DFT results

formula  symmetry  theory  atomic volume [Å³ per atom]
CsRb2CeCl6  P21/c  r²SCAN+U  37.5
LiPSe2  Cc  r2SCAN  21.9
K3CmF8  I4/mmm  r2SCAN  17.0
CaNd2Po4  P2/m  r²SCAN+rVV10  38.3
Tl5At2Br3  C2/m  r²SCAN+rVV10  39.1
Nb6NiIr  Pm-3  r2SCAN  16.7
Sc4Mg5  I4/mmm  r2SCAN  23.6
CaPt4In  F-43m  r2SCAN  18.2
Sr2CuAg3  Fmmm  r2SCAN  25.6
K2AlHF4  P4/mmm  r2SCAN  15.6
LaY2As2  P4/mbm  r²SCAN+rVV10  25.1
LaNi6Ga6  Immm  r2SCAN  13.9